Compound; Space group; Theory; Theoretical bandgap energy [eV]
C30H44P2PtS2; P-1; r2SCAN+rVV10; 2.92